DFT results

a-(In2O3)0.333(HfO2)0.36(SiO2)0.227(GeO2)0.08 by r2SCAN (remark: a learned potential made the glass) -> static relative permittivity 14.0